amorphous Zn53Sn39Zr8 oxide by r2SCAN with HSE06's shift (remark: a learned potential made the glass) => refractive index n at λ = 633 nm 2.057